Computed values

Task: estimate the LDA result for the (100) surface of orthorhombic CaZrO3 (Pnma) (11.6 Å film).
Answer: valence band maximum below the vacuum level 6.2 eV

Task: estimate the PBE result for alpha-quartz GeO2 (P3221).
Answer: theoretical bandgap energy 3.2 eV
Measurements on GeO2 (P3221) find a band gap of 6.6 eV (hexagonal, quartz type).

Q: What does PBE give for Au substituting for Pt (Au<sub>Pt</sub>) (site 1 of 2) in ZrTiPt<sub>2</sub>Si<sub>4</sub> (No. 6) (x_Au = 25%)?
A: The density of electronic states g(E) within roughly 0.4 eV on either side of the Fermi level is 0.419 states/eV per atom.

Q: What does PBEsol give for the In<sub>3</sub>AuSn (010) surface (No. 8) (thickness t = 7.0 Å)?
A: The work function Φ is 4.1 eV.

Task: estimate the PBEsol result for W2Mo2Se7Te (Cm).
Answer: theoretical maximum bandgap in the neighbourhood of the Fermi energy 0.860 eV and theoretical electronic gap between occupied and empty levels 0.860 eV

Q: What does PBEsol give for PtPdNi2Si2Ge2 (Pm)?
A: The V/N is 14 A^3/atom.

Q: What does PBEsol give for the HfZr<sub>2</sub>N<sub>3</sub> (10-10) surface (No. 164) (thickness t = 5.5 Å)?
A: The mean nearest-neighbour distance is 2.073 Å, the slab thickness d between the centres of the outermost atoms is 4.228 Å and the shortest nearest-neighbor distance is 2.022 Å.

Task: estimate the PBE+D3(BJ) result for a sheet of TaWSe4 (C2/m) (1 layer).
Answer: energy of cleavage 0.6 J/m²